Crystal  Case  Functional  Remark  Result
pristine Co(0001)  C atom (bonded to H, O and 2 C) of intact adsorbed iPrOH, coverage 1.19 per nm²  RPBE ΔSCF on r2SCAN+rVV10 geometries  not checked against measurements  core-level C 1s binding-energy shift (relative to C bonded to H, O and 2 C in gaseous iPrOH, after adding the adsorbate-free surface's work function) -1.03 eV
otherwise clean Si(001)-2×1 with rebonded SB steps  reaction SiH2Cl* → SiHCl* + H* (decomposition of an adsorbed fragment; the group's H moves to a surface Si atom that is two bonds from its site, and its Si atom bonds to a surface Si atom that is bonded to its site) at two neighbouring rebonded atoms at a step's foot (Si-SiH2Cl and Si-Cl), 4.73 nm² cell  r2SCAN+rVV10  a bare dimer is flat rather than buckled in some state; the steps were kept buckled, though a level form with spins is lower in some methods  ZPVE correction to the activation barrier -0.10 eV; ΔZPE of reaction 0.00 eV
the aqueous conversion of [Fe(C6H4N3)(H2O)5]⁺ (octahedral, quintet, ligand bound by 1 ring N) to [Fe(C6H4N3)(H2O)4]⁺ (trigonal bipyramidal, quintet, ligand bound by 1 ring N)  balanced by liquid water; ligand, in any protonation state: benzotriazole  r2SCAN-D4/SMD//B3LYP-D4 with no outer waters  not checked against measurements  standard free energy change ΔG° at 25 °C 12.5 kJ/mol
otherwise H-saturated Si(001)(2×1)  reaction SiH2Cl2(g) → SiH2Cl* + Cl* (dissociative adsorption; SiH2Cl goes to the Ge atom and Cl to the Si atom) at the two atoms of one dimer (bare Si and bare Ge), 2.36 nm² cell  ωB97M-V//r2SCAN+rVV10  not checked against measurements  adsorption energy prior to reaction, negative for binding -0.58 eV; energy of reaction, from isolated reactants to product -2.22 eV
B3 aluminum phosphide  O at the P position (O_P), charge -1, O relaxed off the site, no free-carrier scattering, 1e20 defects/cm³  HSE06 (partly with r2SCAN force constants) + T-matrix and Boltzmann transport  the same calculation in r2SCAN missed its lab check on dopants that give free carriers; the defect's scattering is probably a little low  κ_lat(200 K) 68.2 W m-1 K-1; κ_lat(400 K) 38.6 W m-1 K-1; κ_lat(600 K) 28.0 W m-1 K-1
gaseous AlH(CH3)Br  -  PBE0-D3(BJ)  -  electric dipole moment 1.85 D; E(HOMO) -8.00 eV; calculated energy gap between the HOMO and LUMO 6.70 eV; zero-point vibrational energy 113.2 kJ/mol; S°(298 K) 322 J/(mol K)
rutile TiO2 with 2 Ti replaced by Ga and 1 oxygen vacancy in a supercell of 16 formula units  lowest arrangement found, stress-free, space group Cm, the ideal rutile cell's axes a ≤ b  r2SCAN+rVV10  this method missed its lab check; functionals disagree on how polar it is; the cell is polar, so this may be a frozen ferroelectric's response; undoped rutile TiO2 comes out much too soft  soft-mode frequency along the a axis 61 cm-1; soft-mode frequency along the b axis 61 cm-1; frequency of the soft mode polarized along c 47 cm-1; a-axis soft-mode contribution normalized to the a-axis ionic dielectric constant 0.45; b-axis soft-mode contribution normalized to the b-axis ionic dielectric constant 0.45; ratio of the soft-mode dielectric strength to the ionic permittivity along c 0.67
low-density non-crystalline InGaZnO4 (mass density 4.75 g/cm³)  O atom (bonded to 2 In and 1 Ga at 1.87 to 2.12 Å), defect-free, quenched sample 5  r2SCAN  such values missed their lab check; a learned potential made the glass  C_Q(¹⁷O) 5.18 MHz; EFG tensor asymmetry 0.27
CH3O adlayer on the Si-terminated TiSi(210) surface (b < c < a)  0.97 nm² cell  r2SCAN+rVV10//rev-vdW-DF2  not checked against measurements  average formation energy per adsorbate at a coverage of 9.2 nm⁻², relative to gas-phase CH4, H2O and H2 0.33 eV; average formation energy per adsorbate at a coverage of 10.3 nm⁻², relative to gas-phase CH4, H2O and H2 0.48 eV
hydroxylated MgO(111), with 13.1 bridging OH per nm², after adsorbing 1.1 HF per nm²  removal of one surface atom as H2O(g), 0.92 nm² cell  r2SCAN+rVV10  not checked against measurements; a rebuilt layer, which a real surface needn't reach; an upper bound  removal energy at the easiest site found, with any ligands taken from the surface 0.62 eV
interstitial H in amorphous In-Ga-Zn oxide (In:Ga:Zn = 3:1:1)  mean over 10 sites with 2 In around the site  HSE06  a learned potential made the glass; not checked against measurements; in r2SCAN it would probably ionise first at some sites  E_a,min of a single metal-to-metal H hop, q = -1 0.65 eV
bare W(110)  reaction AlMe3 → AlMe2* + Me* (AlMe3 = trimethylaluminium) at a full inhibitor layer of aniline (bound by aniline → C6H6N* + ½ H2; 2.0 per nm²), less one molecule per cell,, 1.48 nm² cell  optB88-vdW//r2SCAN+rVV10  not checked against measurements  transition-state level, with the zero of energy at the separated reactants -1.67 eV; activation energy E_a referenced to the adsorbed state 0.17 eV; energy of the adsorbed products relative to the separated reactants -2.23 eV
gaseous GeF2I2  name: difluorodiiodogermane  PBE0-D3(BJ)//ωB97X-D3(BJ)  not checked against measurements  IP_ad 9.91 eV; EA_adiab 2.44 eV
reaction of Rh(CH2CHCH2)3 vapor with 9 equiv of HCOOH gas yielding solid rhodium, 18 equiv of CO gas and 33/2 equiv of H2 gas  -  optB88-vdW//rev-vdW-DF2  this method missed its lab check, putting depositions too far uphill  E_elec(products) − E_elec(reactants) 19.85 eV; ΔG at 200 °C with each gas at 1 bar -0.29 eV; ΔG at 300 °C with each gas at 1 bar -3.63 eV; ΔG at 400 °C with each gas at 1 bar -6.99 eV
reaction MoCp2* → Mo(Cp)* + (Cp)* on Si-terminated tetragonal MoSi2(112)  -  RPBE//rev-vdW-DF2  the saddle is mainly another motion than the bond's breaking  intrinsic activation energy of the surface step, from the adsorbed reactant 0.25 eV
CO overlayer on the Si-terminated (011) face of IrSi (b < a < c axis setting)  1.57 nm² cell  r2SCAN+rVV10//rev-vdW-DF2  not checked against measurements  integral adsorption energy per adsorbate at 0.6 nm⁻² (negative if bound) -1.62 eV; integral adsorption energy per adsorbate at 2.5 nm⁻² (negative if bound) -1.57 eV; integral adsorption energy per adsorbate at 5.1 nm⁻² (negative if bound) -1.56 eV; integral adsorption energy per adsorbate at 10.2 nm⁻² (negative if bound) -1.21 eV; integral adsorption energy per adsorbate at 12.7 nm⁻² (negative if bound) -0.94 eV